When the N_S defect in Pt4SSe6Te in P1, triclinic (1/4 substitution) is calculated with SevenNet-0 (machine-learned potential) (remark: doubtful: it includes the strain energy of another functional's geometry), the energy of substitution is 3.0 eV.
We ran HSE06 on the O_F defect (site 1 of 3) in CuZnF5 in C2/c, monoclinic (1/20 substitution) (remark: not the ground state) and found that its energy of substitution is 2.8 eV.
When the W_Ge defect in GeS2 in P42/nmc, tetragonal (1/8 substitution) is calculated with rVV10, the energy of substitution is 0.2 eV.
We ran HSE06 on the Sb_Cu defect in L10 AuCu (1/16 substitution) and found that its energy of substitution is 0.7 eV.
When the Y_Sc defect in Sc2Ir6B in Fm-3m, cubic (1/8 substitution) is calculated with N12, the energy of substitution is 0.5 eV.
When the Y_Zr defect in Zr4RhGe in I422, tetragonal (1/16 substitution) is calculated with GGA-PBEsol, the energy of substitution is 0.4 eV.
We ran PET-MAD-S 1.6 (machine-learned potential) on the N_P defect (site 1 of 5) in InGa7P5As3 in Pm, monoclinic (1/10 substitution) and found that its energy of substitution is 1.5 eV.
When the Ge_Bi defect in Sr4GaBi in C2/c, monoclinic (1/4 substitution) is calculated with r2SCAN+SOC (remark: doubtful: it includes the strain energy of another functional's geometry), the energy of substitution is 1.0 eV.
When the Ti_As defect in BaZrAs2O8 in P-3, trigonal (1/6 substitution) is calculated with r2SCAN+D3(BJ), the energy of substitution is -2.6 eV.
When Se substituting for Te (site 2 of 4) in Pb5SnTe6 in P2/m (1 in 12) is calculated with r2SCAN+rVV10 (remark: doubtful: it includes the strain energy of another functional's geometry), the energy of substitution is -0.2 eV.
We ran r²SCAN on the Au_Mg defect in Mg2CdZn2O5 in I-4m2, tetragonal (1/10 substitution) and found that its energy of substitution is 7.0 eV.
We ran HSE06 on a vanadium-on-Ta substitution (site 2 of 2) in Ta4TiC5 in R-3m, rhombohedral (1/16 substitution) and found that its energy of substitution is 0.6 eV.
We ran WC on the Ta_Bi defect in trirutile MgBi2O6 (1/8 substitution) (remark: doubtful: it includes the strain energy of another functional's geometry) and found that its energy of substitution is -7.0 eV.
We ran GGA-PBEsol on the Lu_Sc defect in L21 ScCu2Ga (1/8 substitution) and found that its energy of substitution is 0.3 eV.
When the Fe_Mo defect in NbMoCo6 in Pmm2, orthorhombic (1/4 substitution) is calculated with r²SCAN, the energy of substitution is 0.0 eV.
We ran GGA-PBEsol on the Hf_Zr defect in Zr2FeAl3 in R-3m, rhombohedral (1/8 substitution) and found that its energy of substitution is 0.1 eV.
We ran GGA-PBEsol on the B_Si defect in wadsleyite (Mg2SiO4) in Imma, orthorhombic (1/4 substitution) and found that its energy of substitution is 4.4 eV.
We ran LDA on the Bi_Hg defect in Cu2HgSiSTe3 in Cm, monoclinic (1/4 substitution) (remark: doubtful: it includes the strain energy of another functional's geometry) and found that its energy of substitution is 0.9 eV.
We ran r2SCAN+rVV10 on In substituting for Ag in LaPt4Ag in F-43m (1 in 8) and found that its energy of substitution is -0.9 eV.
We ran r²SCAN on Mg substituting for Nb in Nb3Te in Pm-3n (1 in 24) and found that its energy of substitution is 1.6 eV.
We ran r²SCAN on the Cr_Ge defect in Hf3Ge2 in P4/mbm, tetragonal (1/12 substitution) and found that its energy of substitution is 3.1 eV.
When Sn substituting for Al in CaScAu4Al2 in R-3m (1 in 8) is calculated with SOGGA (remark: doubtful: it includes the strain energy of another functional's geometry), the energy of substitution is 0.2 eV.
We ran GGA-PBEsol on the In_Pt defect in fluorite-type PtAl2 in Fm-3m, cubic (1/16 substitution) (remark: doubtful) and found that its energy of substitution is 2.9 eV.
When the P_N defect (site 1 of 3) in a sheet of CuB2C8N8 (1/8 substitution) is calculated with HSE06, the energy of substitution is 1.2 eV.